First-principles data

Task: estimate the PET-MAD-S 1.6 (machine-learned potential) result for Cd6STeSe4 [C2/m].
Answer: V/N 23.4 Å³/atom

Q: What does r2SCAN give for GaBiSe2 [P-1] (on the lattice of GaBiS2)?
A: The electronic density of states near the Fermi level (within about 0.4 eV) is 0.123 states/eV per atom.

Q: What does PET-OMAD-S (machine-learned potential) give for Sc4InY2As7 [R-3m] (at 4.5 gigapascals)?
A: The V/N is 20.3 Å³/atom.

Q: What does RPA@r2SCAN give for MgZrPd2 [Fm-3m]?
A: The formation energy from the elements is -0.70 eV per atom.

Task: estimate the r2SCAN+D3(BJ) result for C8H7SbTe2 [P21].
Answer: calculated VBM–CBM gap 0.73 eV

Q: What does PET-OMat-S (machine-learned potential) give for MnPd5 [Amm2]?
A: The formation energy from the elements is -0.16 eV per atom.

Task: estimate the PET-OMAD-S (machine-learned potential) result for TiNbTe [P4/nmm] (remark: doubtful: it includes the strain energy of another functional's geometry).
Answer: formation energy from the elements -0.47 eV per atom

Task: estimate the HSE06 result for InGa3Al3Sb7 [R3m] (remark: doubtful: it includes the strain energy of another functional's geometry).
Answer: formation energy from the elements -0.25 eV per atom

Q: What does r2SCAN give for KRhS2 [R3m]?
A: The bulk modulus is 72 GPa.

Q: What does TASK give for GaSe2 [P1]?
A: The hole eff. mass (directional harmonic avg.) is 0.907 m0.

Q: What does PET-OMAD-S (machine-learned potential) give for AuSi4Sb2 [C2/m] (+2% biaxial strain parallel to (001), zero out-of-plane strain)?
A: The total energy per atom referenced to zero strain is 9.346 meV per atom and the mean in-plane stress (negative in compression) is 3.364 GPa.

Q: What does r2SCAN give for In2B2Al3As7 [R3m]?
A: The V/N is 21.9 Å³/atom.

Q: What does PET-MAD-S 1.6 (machine-learned potential) give for cadmium germanium phosphide chalcopyrite?
A: The formation energy from the elements is -0.17 eV per atom.
Experiment gives it a formation enthalpy of -97.2 kJ/mol, or -0.252 eV/atom.

Q: What does r2SCAN give for Ag2CdGeSe3Te [Cm] (+1% [100] uniaxial strain)?
A: The total energy per atom referenced to zero strain is 0.369 meV per atom and the applied uniaxial stress (σ > 0 for tension) is 0.447 GPa.

Q: What does Stillinger-Weber (force field) give for Hg4SSe2Te [R3m] ((10-10) biaxial strain, ε = -0.75%)?
A: The total energy per atom referenced to zero strain is 0.744 meV per atom and the mean in-plane stress (negative in compression) is -0.553 GPa.

Q: What does r2SCAN give for BaYCu2Pb2 [P-3m1]?
A: The V/N is 26.4 Å³/atom.

Q: What does LC-ωPBE give for sodium chromium disulfide [P-3m1] (with the lattice vectors of NaRhS2)?
A: The calculated VBM–CBM gap is 7.12 eV.

Q: What does HSE12 give for BeHgC2N4 [C222]?
A: The calculated VBM–CBM gap is 3.08 eV.

Task: estimate the PBEsol result for Hf3Zr3GaBi2 [P-62m] ((11-20) biaxial strain, ε = +1.5%).
Answer: calculated VBM–CBM gap 0.00 eV

Task: estimate the r2SCAN+SOC result for AgIn2BiSe2 [I-4m2].
Answer: V/N 31.5 Å³/atom

Q: What does PBEsol give for Ba2FePbO6 [Fm-3m] (at 9 gigapascals) (remark: not the ground state)?
A: The V/N is 13.0 Å³/atom.

Task: estimate the r2SCAN+D3(BJ) result for C14H10N4O4 [P-1] (at 1.5 gigapascals).
Answer: average electron effective mass 2.96 m0

Q: What does OFR2 give for Cr2TiW2N5 [P3m1] ((0001) biaxial strain, ε = +2%)?
A: The net magnetization is 0.23 μB/atom.

Q: What does r2SCAN give for YLi2Sn2 [P4/nmm] (remark: doubtful: it relaxed to a cell whose proportions differ from the given one's by over 8%)?
A: The lowest zone-center optical phonon frequency (negative if imaginary) is 59.51 1/cm.